Simulation summary

crystal & space group & system & experimental value & method & remark & highest spin magnetic moment among all atomic sites [Bohr magnetons] \\
\hline
FePd2Zn & - & (110) film, about 8 Å thick, with In for the outermost Zn & - & HSE06 hybrid DFT & - & 3.483 \\
IrIn$_{2}$O$_{6}$(001) slab & #136 & 9.8 Å slab & - & HSE06 hybrid DFT & - & 1.374 \\
Cu$_{4}$MnTe$_{3}$Se & #8 & - & - & HSE06 hybrid DFT & - & 4.221 \\
LaIrSbO$_{6}$(11$\bar{2}$0) slab & #149 & 5.3 Å slab & - & DFT (PBEsol) & - & 0.376 \\
CsInVCl6 & P312 & (11-20) surface, 13.0 Å film & - & DFT-LDA & not the ground state & 2.400 \\
La$_{2}$Ni$_{2}$O$_{5}$ & #15 & - & - & AM05 & doubtful: the moment doesn't fit the electron count, so bands are partly filled on this k-mesh & 1.060 \\
Mn2As2O7 & C2/m & (110) surface, 5.2 Å film & - & BLYP+U & not the ground state & 4.617 \\
Mo4AlS8 & I-4m2 & (001) surface, 4.8 Å film & - & HSE06 hybrid DFT & - & 0.206 \\
MoCoSr2O6 & No. 87 & - & - & HSE06 hybrid DFT & - & 2.705 \\
MgNd$_{2}$Ni$_{2}$(100) slab & #127 & 3.7 Å slab & - & DFT (PBEsol) & doubtful: the result may have an error that comes from the set-up or the analysis & 3.305 \\
Ba2LaRhO6 & Fm-3m & (110) surface, 6.0 Å film & - & r²SCAN+D3(BJ) & - & 0.888 \\
La$_{2}$FeAlO$_{6}$ & #87 & - & - & HSE06 hybrid DFT & not the ground state & 4.146 \\
LaRuSbO$_{6}$ & #149 & - & - & vdW-DF2 & - & 1.449 \\
Cr$_{2}$TeO$_{6}$ & - & (001)-oriented film, thickness ≈ 9 Å & - & r2SCAN meta-GGA & - & 2.879 \\
beta-dialuminium titanium pentaoxide & - & tin on the aluminum site, 1-in-12 replacement & - & r²SCAN-L & - & 0.290 \\
InCrS$_{3}$ & - & 2D sheet & - & vdW-DF-C09 & - & 3.071 \\
NiTcBr6 & P-31m & neutral Br interstitial, 24-atom cell & - & rev-vdW-DF2 & doubtful: the run may have ended in a false, metastable or unconverged electronic or spin state & 1.190 \\
NdY$_{3}$S$_{6}$(010) slab & #11 & 5.9 Å slab & - & HSE06 hybrid DFT & - & 2.851 \\
Mg$_{2}$TiIn$_{3}$S$_{8}$ & #166 & - & - & r2SCAN meta-GGA & - & 0.851 \\
CaIrO3-type NaCoF$_{3}$ & - & - & NaCoF3 (Pnma): ordered moment = 3.4 μB (for Co, 4.2 K) & AK13 & - & 2.788 \\
Ga$_{15}$NiSb$_{16}$ & #217 & - & - & DFT (PBEsol) & doubtful: the moment doesn't fit the electron count, so bands are partly filled on this k-mesh & 0.616 \\
NaNiO$_{6}$I(11$\bar{2}$0) slab & #149 & 7.4 Å slab & - & DFT (PBEsol) & - & 0.860 \\
calcite-type manganous carbonate & - & - & ordered moment = 5 μB (calcite, for Mn) & r²SCAN+rVV10 & - & 4.561 \\
Cr2HfZrN4 & R3m & - & - & HISS & - & 2.561 \\
K2CoV2O7 & P-421m & - & - & PBEsol+U & - & 2.731 \\
Na$_{2}$TaVSe$_{4}$(11$\bar{2}$0) slab & #187 & 8.6 Å slab & - & HSE06 hybrid DFT & - & 2.091 \\
LaIr2O6 & P-31m & - & - & HSE12s & - & 0.857 \\
MnBiNbO$_{5}$ & #1 & - & - & r2SCAN meta-GGA & - & 4.301 \\
plutonium(III) chloride(0001) slab & #176 & 4.2 Å slab & - & r2SCAN meta-GGA & - & 4.732 \\
Ag$_{2}$CrGaO$_{4}$ & #12 & - & - & GAM & - & 2.932 \\
NiV2O6 & C2/c & (001) surface, 5.3 Å film & - & r2SCAN meta-GGA & - & 1.628 \\
Cs$_{2}$MoOBr$_{5}$ & #107 & - & - & TASK & - & 1.015 \\